TiCoGe (P-62m): theory against experiment

### Lattice constant c
| source | value | notes |
|---|---|---|
| r2SCAN | 3.69 Å | calculated |
| PBE | 3.756 Å | calculated |
| PBEsol | 3.72 Å | calculated |
| lab | 3.727 Å | Fe2P type, hexagonal, X-ray diffraction |
| lab | 3.728 Å | Fe2P type |

### Lattice constant a
| source | value | notes |
|---|---|---|
| PBE | 6.176 Å | calculated |
| r2SCAN | 6.169 Å | calculated |
| PBEsol | 6.087 Å | calculated |
| lab | 6.222 Å | Fe2P type, hexagonal, X-ray diffraction |